Simulation summary

the reaction Ru(tmm)(CO)3* → Ru(CO)3* + tmm* on Ru(10-15) precovered with 2.4 tmm per nm² (1.69 nm² cell, tmm: trimethylenemethane) was studied in RPBE//rev-vdW-DF2 (remark: the barrier may be far too high, as the path may not begin at the reactant's lowest pose), where its transition-state level on the energy profile, with the gas-phase reactant as zero equals 1.63 eV. the reaction MoCp2Cl2* → Mo(cyclo[CCHCHCHCH])CpCl2* + H* on Mo(110) precovered with 6.8 Cl per nm² (slab area 1.75 × 10⁻¹⁴ cm² per cell) was studied in optB88-vdW//rev-vdW-DF2 (remark: the same calculation in rev-vdW-DF2 missed its lab check on clean surfaces' barriers; any barrier to entering the layer is left out), where its transition-state level on the energy profile, with the gas-phase reactant as zero equals -0.86 eV.